DFT results

According to ωB97M-V/SMD//B3LYP-D4 with no outer waters, aqueous [Rh(C2H7NO)(H2O)4]³⁺ (octahedral, singlet, ligand bound by 1 alcohol OH and 1 amine N, protonated at coordinated alcohol O; ligand, in any protonation state: ethanolamine) (remark: a structure keeps a stray imaginary mode) has a Rh–N(amine) Wiberg bond index of 0.55, a Rh–OH (ligand alcohol) Wiberg bond order of 0.37, a minimum rhodium–water Wiberg bond index of 0.28 and a maximum Rh–OH₂ Wiberg bond index of 0.36.